{"formula": "loss of one Cl atom from adsorbed Al(CH3)3Cl to the Ru(0001) surface, leaving Al(CH3)3* and Cl*", "xc": "RPBE//rev-vdW-DF2", "remark": "this method puts whole depositions too far uphill; a bond is so stretched that an adsorbate may be little more than its pieces", "reaction energy for separately adsorbed reactants and products [eV]": 0.32}
{"formula": "polar o-ZrO2 with 6.25% of the cations replaced by Sc and 1.56% of the O sites left vacant as compensation", "case": "ε = +2% (biaxial), (111) film, Zr30Sc2O63 SQS supercell, uniform P reversal, oxygen moving across the cation planes via a Pbcm structure", "xc": "HSE06 on r²SCAN+rVV10 geometries", "calculated VBM–CBM gap (at the transition state) [eV]": 4.80}
{"formula": "gaseous GaEt2Cl⁺", "case": "doublet, cation of: chlorodiethylgallium", "xc": "ωB97X-D3(BJ)", "highest Hirshfeld spin population on one ethyl ligand": 0.69, "Hirshfeld atomic spin population of chlorine": 0.04}
{"formula": "CH3CHC(O)CHCHCHCH on Rh(111)", "xc": "RPBE//rev-vdW-DF2", "remark": "the same calculation in rev-vdW-DF2 missed its lab check", "energy of formation from CH4(g), H2O(g) and H2(g) [eV]": 8.67}
{"formula": "LaAu intermetallic", "sg": "Cmcm", "case": "lattice constants a < c < b", "xc": "RPBE + Boltzmann transport with electron-phonon scattering", "remark": "the same calculation in r2SCAN missed its lab check", "ρph along the a axis at 295 K [μΩ-cm]": 26.8, "b-axis phonon-limited resistivity at 295 K [μΩ-cm]": 28.0, "phonon-limited electrical resistivity along c at 295 K [μΩ-cm]": 26.6, "electron-phonon resistivity ρe-ph at 295 K (inverse of the orientationally averaged conductivity) [μΩ-cm]": 27.1, "electron mean free path λ at 295 K, from the ρλ product and the phonon-limited resistivity [nm]": 6.16}
{"formula": "reaction Mo(N(CH3)2)3* → Mo(N(CH3)2)2* + N(CH3)2* on Si-terminated hexagonal MoSi2(10-11)", "xc": "harmonic transition-state theory on RPBE//rev-vdW-DF2", "remark": "the saddle has no imaginary mode on a rigid slab", "log10 of the forward rate coefficient in s⁻¹ at 200 °C": 13.0, "log10 of the forward rate coefficient in s⁻¹ at 300 °C": 13.1, "log10 of the forward rate coefficient in s⁻¹ at 400 °C": 13.1, "log10 of the reverse rate constant in s⁻¹ at 300 °C, per site at unit coverages": 2.4}
{"formula": "InGaZnO4 in a low-density amorphous state at 5.24 g/cm³", "case": "O atom (bonded to 2 Ga and 1 Zn; 2.81 Å from the defect) at an O vacancy holding one H (charge -1; as H on metal; the missing O was bonded to 2 Ga and 1 Zn; nearest metals Ga at 2.0 Å, Ga at 2.2 Å, In at 2.6 Å, Zn at 2.6 Å and Ga at 3.3 Å)", "xc": "HSE06 on r²SCAN geometries", "remark": "such values missed their lab check; a learned potential made the glass; it may ionize in a larger cell; metals trap two of the electrons, and in HSE06 such forms are almost never as stable as charge +1", "nuclear quadrupole coupling constant C_Q of ¹⁷O [MHz]": 5.74}
{"formula": "*Al(CH3CH(CH2)CH3)(acac) → *Al(acac) + *CH3CH(CH2)CH3 over CoAl(110) (Al/Co termination, acac = acetylacetonate)", "case": "acac: acetylacetonate", "xc": "harmonic transition-state theory on rev-vdW-DF2", "remark": "this method missed its lab check on barriers; an earlier saddle may be higher", "log10 of the reverse rate constant in s⁻¹ at 300 °C, per site at unit coverages": 8.4}
{"formula": "non-crystalline SiCN hydrogenated to 39 at.% H (cell formula Si36N22C28H54)", "case": "reaction Si-N + H2O → Si-OH + H-N of one molecule with one Si-N bond, one site selected for a low-lying product, d(Si–N) = 1.79 Å, ∠Si–N–Si = 112° and 127° involving this bond, attacked Si with 4 N neighbors, leaving N with 3 Si", "xc": "transition-state theory on r²SCAN+rVV10", "remark": "not checked against measurements; the glass is a bond-switching model; no tunnelling or back reaction", "base-10 logarithm of the ZPE-inclusive rate prefactor in s⁻¹ at 900 °C": 13.5}
{"formula": "Sn_Si defect in the topmost plane of the Si-terminated (011) surface of PtSi", "case": "shortest axis b, longest axis c", "xc": "RPBE on rescaled rev-vdW-DF2 geometries", "remark": "the same calculation in rev-vdW-DF2 missed its lab check on pure metals", "Sn-for-Si substitution energy vs. α-Sn(s) and Si(s) [eV]": -0.53, "E_segr from a like site at 5.1 Å depth to this site (negative if exothermic) [eV]": -1.52}
{"formula": "Si3N4-covered Si(111)", "case": "N atom (bonded to 2 Si at 1.65 to 1.67 Å with an angle of 120°; 0.0 Å from the defect's centre; 0.8 Å into the amorphous Si3N4 from the interface) at an N dangling bond (backed by two Si) (charge -1; 0.8 Å into the amorphous Si3N4 from the interface) in a stack", "xc": "r²SCAN ΔSCF on HSE06 geometries", "remark": "atoms' shifts narrowly missed their lab check; one small model of the interface", "ΔBE(N 1s) vs. the interior mean of defect-free amorphous Si3N4 [eV]": -2.85}
{"formula": "Σ5 (210)[001] symmetric tilt grain boundary in rock-salt TaC", "xc": "DFT (PBEsol)", "remark": "not checked against measurements", "work of separation (W_sep) [J/m²]": 3.35}
{"formula": "an isolated pair of neutral N and Al atoms", "case": "lowest electronic state found", "xc": "scalar-relativistic r²SCAN", "highest occupied molecular orbital (HOMO) energy at r = 1.3 Å [eV]": -6.44, "highest occupied molecular orbital (HOMO) energy at r = 1.4 Å [eV]": -6.11, "highest occupied molecular orbital (HOMO) energy at r = 1.5 Å [eV]": -6.19}
{"formula": "silanol-terminated SiO2 (α-cristobalite, (101) face) with 4.9 single ≡Si–OH sites per nm²", "case": "surface O atom (bonded to Si, and to Mo of the adsorbate; level with the adsorbate-free surface's top heavy atom) beside the adsorbed product of the step O-MoOCl3* + H → O-MoOCl2* + HCl (earlier: MoOCl4 binds at O-H and loses Cl as HCl), at a coverage of 0.61/nm²", "xc": "PBEsol ΔSCF on r²SCAN+rVV10 geometries", "remark": "its lab check passed, but had no case like this; the product may have lower forms", "O 1s binding energy (referenced to the vacuum level of the adsorbate-free surface, calibrated to one measured line) [eV]": 537.04, "EB(O 1s) − EB(substrate O 1s) [eV]": -0.90}
{"formula": "zinc blende ZnO co-doped with 4.17% Li and 4.17% Ga on the cation sites", "case": "fully relaxed, single Zn44Li2Ga2O48 SQS", "xc": "HSE06 on r²SCAN+rVV10 geometries", "remark": "not checked against measurements", "VBM relative to wurtzite, aligned at the anions [eV]": 0.09, "conduction band minimum relative to that of the wurtzite phase, anion-aligned [eV]": -0.15}
{"formula": "free-standing SnO2(101) thin film (rutile, P42/mnm, 6 cation layers)", "case": "3 HF adsorbed on each surface per 27 Å² cell", "xc": "one-shot HSE06 on r²SCAN+rVV10 orbitals and geometries", "remark": "not checked against measurements; some molecules are loosely bound and turn easily; sensitive to the arrangement of H", "shift in bulk-based ionization potential from the bare-slab value (averaged over both surfaces) [eV]": 1.06}